Mg4NiSi (Cmce) by r2SCAN => E_f 0.0 eV/atom
Be1 Mg1 Se2 (No. 122), temperature: 300 by Boltzmann equation in PET-MAD, on a structure that the potential relaxed and DFT didn't => fractional contribution of the wave-like channel to κ_ph at room temperature from the BTE using a machine-learning potential (MLP) 0.78 %, 4ph share of the total scattering rate of heat-carrying phonons at room temperature (phonon BTE with an ML potential) 7.8 %, phonon MFP at 50% of cumulative κ_L at room temperature from the Boltzmann transport equation with an MLIP 118.5 nm, BTE-calculated a-axis lattice thermal conductivity κ_L at room temperature using a machine learning potential (MLP) 21.13 W/(m·K), bb component of the lattice thermal conductivity tensor at room temperature (BTE with MLIP force constants) 21.13 W/(m·K), c-axis lattice thermal conductivity at room temperature from the Boltzmann transport equation with a machine-learned potential 18.30 W/(m·K)
Ge1 In2 Se1 (No. 122) by r2SCAN+rVV10 => B_0 51 GPa
Pr8YGa (P4/mmm) by PBEsol => frequency of the lowest Γ-point optical mode 28 cm⁻¹, frequency of the highest optical mode at q = 0 neglecting LO–TO splitting 129 cm⁻¹, frequency ω for in-phase motion of yttrium and its periodic copies 90 cm⁻¹